crystal; case; functional; remark; ⁸⁹Y principal hyperfine coupling constant (smallest in magnitude) [MHz]; ⁸⁹Y hyperfine A-tensor eigenvalue of second-largest magnitude [MHz]; largest-magnitude principal value of the ⁸⁹Y hyperfine tensor [MHz]
cubic Y2O3; vacant yttrium site (Va_Y), charge -2, spin 1/2, on the Y site with 6 O at a mean 2.28 Å, about C1 symmetry, nucleus: Y with 6 O at 2.20 to 2.37 Å, 2.29 Å from the atom with the most spin; hybrid DFT (HSE06); "this charge is never the stable one; the isotropic part lacks core polarization"; 7.26; 7.59; 7.89